Calculated properties

Calculations on monoclinic silicon in C2/m (+1.6% biaxial (001) strain at constant perpendicular cell length) with GFN1-xTB (tight binding) yield an E_strain of 5.445 meV atom⁻¹ and an avg. in-plane stress (+ = tension) of 2.255 GPa.
Calculations on monoclinic ordered Sb2S1.5Te1.5 in C2/m (+1.5% biaxial (100) strain at constant perpendicular cell length) with PBE+D3(BJ) yield an E_strain of 3.738 meV atom⁻¹ and an avg. in-plane stress (+ = tension) of 1.408 GPa.
With MACE-MPA-0 (machine-learned potential), we obtain for monoclinic Hf4Zr2C3N3 in Cm (+2.4% (010) biaxial strain) an E_strain of 22.84 meV atom⁻¹ and an avg. in-plane stress (+ = tension) of 11.89 GPa.
Calculations on orthorhombic CsHgSbSe3 in Cmc21 (-2% (100) biaxial strain) with PET-OMat-S (machine-learned potential) yield an E_strain of 2.367 meV atom⁻¹ and an avg. in-plane stress (+ = tension) of -0.585 GPa.
With PBE, we obtain for rutile (titanium dioxide) (+2.4% (100) biaxial strain) an E_strain of 11.97 meV atom⁻¹ and an avg. in-plane stress (+ = tension) of 7.527 GPa.
With PBE, we obtain for orthorhombic ordered In0.5Ga0.5Te in I222 (-0.8% (001) biaxial strain) an E_strain of 0.621 meV atom⁻¹ and an avg. in-plane stress (+ = tension) of -0.382 GPa.
With r²SCAN, we obtain for tetragonal AlSiGeTaO8 in I-4m2 (+1% biaxial (001) strain at constant perpendicular cell length) an E_strain of 3.191 meV atom⁻¹ and an avg. in-plane stress (+ = tension) of 5.524 GPa.
With GFN1-xTB (tight binding), we obtain for trigonal ordered In0.5Ga0.5P0.5As0.5 in P3m1 (-2.4% (0001) biaxial strain) an E_strain of 11.18 meV atom⁻¹ and an avg. in-plane stress (+ = tension) of -3.166 GPa.
With PBE, we obtain for wurtzite InSb in P63mc (+2.4% uniaxial strain along [1-100]) an E_strain of 3.201 meV atom⁻¹ and a σ (uniaxial, tension positive) of 1.227 GPa.
With vdW-DF-C09, we obtain for triclinic Hf2ZrSnO8 in P1 (under uniaxial strain of +2.4% in the [001] direction) an E_strain of 4.641 meV atom⁻¹ and a σ (uniaxial, tension positive) of 5.174 GPa.
With PBEsol, we obtain for cubic PtSnS in P213 ([110]–[001] shear strain: +2.25%) an E_strain of 1.722 meV atom⁻¹ and a τ_shear of 1.287 GPa.
With MACE-MPA-0 (machine-learned potential), we obtain for TaW2N3 in Amm2 (+3% biaxial strain in the (100) plane, other dimensions held) an E_strain of 47.63 meV atom⁻¹ and an avg. in-plane stress (+ = tension) of 21.56 GPa.
With PBE, we obtain for orthorhombic ordered PbZr0.5Ti0.5O3 in Pmm2 (+0.5% (010) biaxial strain) an E_strain of 0.212 meV atom⁻¹ and an avg. in-plane stress (+ = tension) of 0.668 GPa.
Calculations on cubic cesium silver antimony chloride ([110]–[001] shear strain: +1.8%) with BLYP yield an E_strain of 0.291 meV atom⁻¹ and a τ_shear of 0.132 GPa.
With r²SCAN, we obtain for trigonal rubidium hexafluoroplatinate(IV) in P-3m1 ([11-20]–[1-100] shear strain: +0.75%) an E_strain of 0.051 meV atom⁻¹ and a τ_shear of 0.131 GPa.
Calculations on monoclinic LiYO2 in P21/c (+2.4% biaxial (001) strain at constant perpendicular cell length) with PET-OMat-S (machine-learned potential) yield an E_strain of 10.80 meV atom⁻¹ and an avg. in-plane stress (+ = tension) of 5.258 GPa.
With MACE-MPA-0 (machine-learned potential), we obtain for ilmenite (TiFeO3) (-2.4% (0001) biaxial strain) an E_strain of 11.52 meV atom⁻¹ and an avg. in-plane stress (+ = tension) of -6.916 GPa.
With PBEsol, we obtain for hexagonal diamond (carbon) (+2% (0001) biaxial strain) (remark: doubtful) an E_strain of 17.30 meV atom⁻¹.
Calculations on tetragonal TaWCo6 in P4/mmm (-2.4% (001) biaxial strain) with SevenNet-0 (machine-learned potential) yield an E_strain of 11.43 meV atom⁻¹ and an avg. in-plane stress (+ = tension) of -6.975 GPa.
Calculations on CuPt-ordered Ga0.5Al0.5As (-1% (0001) biaxial strain) with PET-MAD-S 1.6 (machine-learned potential) yield an E_strain of 2.131 meV atom⁻¹ and an avg. in-plane stress (+ = tension) of -1.545 GPa.
With non-SCC DFTB (tight binding), we obtain for SiO2 in C2 (+1% biaxial strain in the (001) plane) an E_strain of 1.266 meV atom⁻¹ and an avg. in-plane stress (+ = tension) of 1.239 GPa.
With GFN1-xTB (tight binding), we obtain for cubic ordered Al0.75In0.25P in P-43m (+1% uniaxial deformation along [001], cell otherwise fixed) an E_strain of 0.679 meV atom⁻¹ and a σ (uniaxial, tension positive) of 0.958 GPa.
Calculations on trigonal Bi2Se in P-3m1 (+2.4% biaxial (10-10) strain at constant perpendicular cell length) with PBEsol yield an E_strain of 10.41 meV atom⁻¹ and an avg. in-plane stress (+ = tension) of 2.131 GPa.
With GFN1-xTB (tight binding), we obtain for orthorhombic InGa2P3 in Imm2 (-2% (001) biaxial strain) an E_strain of 6.209 meV atom⁻¹ and an avg. in-plane stress (+ = tension) of -2.175 GPa.